{"compound": "Pd5Se4", "space_group": "P2_1/c", "method": "r2SCAN", "elastic constant (C11) [GPa]": 159, "elastic constant (C12) [GPa]": 103, "elastic constant (C13) [GPa]": 81.7, "elastic constant (C22) [GPa]": 120, "elastic constant (C23) [GPa]": 97.1, "elastic constant (C33) [GPa]": 155}
{"compound": "Rb2ZnSe2", "space_group": "Ibam", "method": "r2SCAN+rVV10 shifted to the HSE06 gap", "refractive index at long wavelengths": 2.05, "electronic permittivity": 4.19, "refractive index at 589 nm": 2.14, "birefringence at long wavelengths": 0.085, "birefringence at 589 nm": 0.097, "Abbe number": 14}